Ni3Ag2CuSn2 (Pm) by RPBE -> density of states within about 0.2 eV of the Fermi energy 0.493 states/eV per atom